Simulation summary

NiPdGe2 (#31) was studied in DFT (r2SCAN), where its formation energy from the elements equals -0.30 eV/atom.
Na2CeTiCl8 (P2/m) was studied in r2SCAN+U+rVV10, where its formation energy from the elements equals -2.17 eV/atom.
RbBa2PaS5 (#71) was studied in r2SCAN+rVV10, where its formation energy from the elements equals -2.09 eV/atom.
Within DFT (r2SCAN), Fe3Co3Ni2 (#71) is found to have a formation energy from the elements of -0.14 eV/atom.
Li2MnCl4 (#74) was studied in r2SCAN+U, where its formation energy from the elements equals -1.88 eV/atom.
CoPt3Ge4 (#6) was studied in DFT (r2SCAN), where its formation energy from the elements equals -0.39 eV/atom.
Within DFT (r2SCAN), Ba2LaNb5O15 (P4/mbm) is found to have a formation energy from the elements of -3.16 eV/atom.
BaPt5Ga3 (#63) was studied in DFT (r2SCAN), where its formation energy from the elements equals -0.77 eV/atom.
Within DFT (r2SCAN), Ti2CuZn8 (#12) is found to have a formation energy from the elements of -0.12 eV/atom.
Within DFT (r2SCAN), CaNi4In (#216) is found to have a formation energy from the elements of -0.17 eV/atom.
SrPdAl (#62) was studied in DFT (r2SCAN), where its formation energy from the elements equals -0.64 eV/atom.
Within r2SCAN+rVV10, C15H14BrN (#9) is found to have a formation energy from the elements of -0.01 eV/atom.
Cs3YU2Se6 (#12) was studied in r2SCAN+rVV10, where its formation energy from the elements equals -1.76 eV/atom.
Within DFT (r2SCAN), Sc4Co3Cu (#123) is found to have a formation energy from the elements of -0.30 eV/atom.
Within DFT (r2SCAN), LiGeBS4 (#82) is found to have a formation energy from the elements of -0.70 eV/atom.
Within r2SCAN+rVV10, K2VSe3 (P-1) is found to have a formation energy from the elements of -1.22 eV/atom.